DFT results

At the r2SCAN level, Ti₅Rh₄Ir in P4/mmm, No. 123 shows a field gradient Vzz (Ir) of -1.68 ×10²¹ V/m², a field gradient's asymmetry (Ir) of 0.00, a quadrupole coupling size (Ir) of 33.2 MHz and a highest NQR line (Ir) of 16.6 MHz.
At the r²SCAN with HSE06 band edges level, V on Bi's site in BiVO4 in Pbcn (in the growth that favours it most) (remark: further charges may be stable) shows a formation energy with Fermi level at valence band top (charge +2) of -2.34 eV, a formation energy with Fermi level at valence band top (charge +1) of -0.66 eV, a formation energy with Fermi level at valence band top (charge 0) of 1.73 eV, a formation energy with Fermi level at valence band top (charge -1) of 4.60 eV and a formation energy with Fermi level at valence band top (charge -2) of 8.80 eV.
At the r2SCAN level, TiP2O7 in Pa-3 shows an electron polaron mass of 4.6 m_e.
According to r²SCAN with HSE06 band edges, substitutional K on the Ba site (KBa) in Ba₄Ga₂O₇ in P2₁/c, No. 14 (Wyckoff position 4e (0.25, 0.55, 0.79), at the chemical potential limit most favorable to the defect) has a formation energy with Fermi level in mid gap of -0.31 eV.
According to r²SCAN with spin–orbit coupling, ZrVS4 in C2/m has an orbital moments (spins along [1 0 0.93], V) of -0.028 μB.
At the r²SCAN with HSE06's shift level, a-As₁₁Te₈₉ shows a calculated Tauc gap of 0.637 eV.
At the r²SCAN with spin–orbit coupling level, ZrFeIr in Imma shows an orbital moments (spins along [0 1 0.80], Zr) of -0.015 μB, an orbital moments (spins along [0 1 0.80], Fe) of 0.088 μB, an orbital moments (spins along [0 1 0.80], Ir) of 0.050 μB, an orbital moments (spins along a, Zr) of 0.005 μB and an orbital moments (spins along a, Ir) of 0.029 μB.
According to r²SCAN with spin–orbit coupling, MnRhZn₂ in I4/mmm, No. 139 has a magnetic anisotropy constant of -0.15 MJ/m³ and a magnetic anisotropy energy of -0.051 meV per magnetic atom.
At the r2SCAN level, Y₃Rh₂Ir₇ in R3̄m, No. 166 shows a field gradient Vzz (Rh) of -2.20 ×10²¹ V/m².
According to r²SCAN with spin–orbit coupling, holes in Sn5SeS4 in C2/m (remark: The undoped crystal's own electrons and holes change the coefficient by 10 μV/K or more up to 10¹⁹ per cm³ at 300 K, up to 10²⁰ at 600 K and up to 10²⁰ at 900 K, and the second set's often at heavier doping and lower temperature too. Those values, of which some even have their sign reversed, hang on the gap, and on giving electrons and holes the same relaxation time. r2SCAN usually makes a gap too narrow. HSE06 gives these bands a gap of 0.13 eV) has a highest power factor over relaxation time (with a coefficient of at least 100 microvolt per K, 900 K) of 100 ×10¹⁰ W/(m K² s).
At the HSE06 with spin–orbit coupling level, holes in AgPdRhO4 in Imma shows a highest power factor over relaxation time (300 K) of 14 ×10¹⁰ W/(m K² s), a highest power factor over relaxation time (600 K) of 27 ×10¹⁰ W/(m K² s) and a highest power factor over relaxation time (900 K) of 34 ×10¹⁰ W/(m K² s).
At the r2SCAN level, Ti₃Rh₂IrGa₃ in P6̄2m, No. 189 shows a field gradient Vzz (Ir) of 33.7 ×10²¹ V/m², a field gradient's asymmetry (Ir) of 0.00, a quadrupole coupling size (Ir) of 664 MHz and a highest NQR line (Ir) of 332 MHz.